First-principles data

Within DFT-r2SCAN, a neutral vacant phosphorus site in Ba4GeP (P4/mmm) (24 atoms per supercell) is found to have a mean outward relaxation of the nearest neighbours around the defect of 0.121 Å and a largest displacement magnitude among host-lattice atoms of 0.122 Å.
A neutral vacant oxygen site (4-fold site) in SrTa2Nb2O6 (P4/mmm) (33 atoms per supercell) was studied in DFT-r2SCAN, where its mean outward relaxation of the nearest neighbours around the defect equals -0.086 Å and its largest displacement magnitude among host-lattice atoms equals 0.087 Å.
Within DFT-r2SCAN, neutral ruthenium on the platinum site (site 2 of 5) in RuPt14Pd (P4/mmm) (32 atoms per supercell) is found to have a mean outward relaxation of the nearest neighbours around the defect of -0.034 Å and a largest displacement magnitude among host-lattice atoms of 0.045 Å.
A neutral vacant phosphorus site (site 3 of 3) in In6P5As (Pmm2) (24 atoms per supercell) was studied in DFT-r2SCAN, where its mean outward relaxation of the nearest neighbours around the defect equals -0.176 Å and its largest displacement magnitude among host-lattice atoms equals 0.658 Å.
A neutral vacant zinc site (next to 2 Mg, 1 Ni and 9 Zn) in MgNiZn11 (P-1) (26 atoms per supercell) was studied in DFT-r2SCAN, where its mean outward relaxation of the nearest neighbours around the defect equals -0.060 Å and its largest displacement magnitude among host-lattice atoms equals 0.295 Å.
Within DFT-r2SCAN, a neutral vacant arsenic site (next to 3 Al and 1 Ga) in ordered Ga0.25Al0.75As0.75Sb0.25 (P3m1) (32 atoms per supercell) is found to have a mean outward relaxation of the nearest neighbours around the defect of -0.118 Å and a largest displacement magnitude among host-lattice atoms of 0.510 Å.
Within DFT-r2SCAN, a neutral Hf vacancy (site 2 of 2) in BaHf4S8 (R-3m) (26-atom cell) is found to have a mean outward relaxation of the nearest neighbours around the defect of 0.040 Å and a largest displacement magnitude among host-lattice atoms of 0.324 Å.
A neutral Si vacancy in Ti3Cr2Si3 (P63/mcm) (32-atom cell) was studied in DFT-r2SCAN, where its mean outward relaxation of the nearest neighbours around the defect equals -0.050 Å and its largest displacement magnitude among host-lattice atoms equals 0.621 Å.